DFT results

| Formula | Symmetry | Theory | Result |
|---|---|---|---|
| monoclinic C2H2O4·2H2O | P2_1/c | r2SCAN+rVV10 shifted to the HSE06 gap | direct absorption edge (α = 1 μm⁻¹) 5.69 eV; calculated onset energy in excess of the band gap Eg 0.26 eV; direct absorption edge (α = 10 μm⁻¹) 6.48 eV; direct-transition absorption coefficient α(589 nm) 0.00 per μm; ideal solar conversion efficiency of a 0.5 micron thick PV cell without phonon-assisted absorption 0.0 % |
| C9H10ClNO | P-1 | r2SCAN+rVV10 | K/μ 2.47; longitudinal sound velocity 3.45 km s⁻¹; vt 1.77 km s⁻¹; vm 1.98 km s⁻¹; Debye temperature 280 K; κph,min 0.87 W/(m·K) |
| monoclinic Zr2V4Sn3C3 | C2/c | DFT (r2SCAN) | Sn 5p-band center vs. EF (occupied states) -3.64 eV; C 2p orbital occupancy per atom 3.3; C 2p-band center vs. EF (occupied states) -4.01 eV |
| hexagonal Sc3Co2NiSn3 | P-62m | DFT (r2SCAN) | incompressibility 110 GPa |